Calculated properties

1. CdMn7O12 (Im-3): r²SCAN ρ_calc 5.75 g/cm^3, E_compound − E_competing phases 22 meV per atom, cohesion energy 4.87 eV/atom, N(EF) 0.13 per eV per atom
2. fcc aluminum: r²SCAN ρ_calc 2.82 g/cm^3, E_compound − E_competing phases 1 meV per atom, cohesion energy 3.59 eV/atom, N(EF) 0.37 per eV per atom; vs lab value: density = 2.7 g/cm³ (cast), cohesive energy = 3.25 eV per atom (heat of atomization)